Computed values

- HI adsorbed on Cu(111): rev-vdW-DF2 shortest I-Cu distance (adsorbate I, surface Cu) 2.79 Å, I-H bond length of the adsorbed species 1.65 Å